Simulation summary

At the r2SCAN level, Mo_Si at the (112)[11̄0] symmetric tilt grain boundary in C11b MoSi₂ (substituting on the most open Si site, one antisite atom per 0.82 nm²) (remark: not checked against measurements) shows an impurity segregation energy with respect to a substitutional lattice site in bulk MoSi₂ (negative if bound) of -1.03 eV.